Computed values

| Formula | Method | Remark | Result | experiment |
|---|---|---|---|---|
| Ti3SiC2 (0001) [P63/mmc]/LaTaO4 (001) [P21/c] junction | r2SCAN+rVV10 | - | shortest film–substrate distance 1.91 Å; interface dipole (ID) 1.86 eV | - |
| Ag2SO4 (001) [Fddd]/Ba2ZrO4 (001) [I4/mmm] junction | r2SCAN+rVV10 with HSE06 band edges | - | barrier height for holes going from Ag2SO4 to Ba2ZrO4 -0.433 eV; barrier height for electrons going from Ba2ZrO4 to Ag2SO4 -1.88 eV | - |
| YB2 (11-20) [P6/mmm]/GeSe (100) [Pnma] junction | r2SCAN+rVV10 | this method failed a lab check: work of separation | separation work 1.53 J/m^2 | - |
| Sm (0001) [P63/mmc]/BaTiO3 (11-20) [R3m] interface | r2SCAN+rVV10 with HSE06 band edges | this method failed a lab check: a barrier's change between two metals on one substrate; 4f levels left out | electron barrier height 0.223 eV; hole barrier height 3.44 eV | - |
| Fm-3m KBr(110) on P63/mmc BaNiO3(11-20) | r2SCAN+rVV10 with HSE06 band edges | - | barrier height for holes going from KBr to BaNiO3 0.529 eV; barrier height for electrons going from BaNiO3 to KBr 2.85 eV | - |
| HfO2 (010) [Pbca]/BiVO4 (010) [C2/c] junction | r2SCAN+rVV10 | - | separation work 2.43 J/m^2; shortest film–substrate distance 2.13 Å; interface dipole (ID) -0.256 eV | - |
| Bi3Pt/a-ZrO2 gate stack | r²SCAN | a learned potential made the glass; this method failed a lab check: effective work function on HfO₂ | WF_eff 4.22 eV | - |
| B3 BeTe | r²SCAN | - | K0 59 GPa | bulk modulus 66.8 GPa |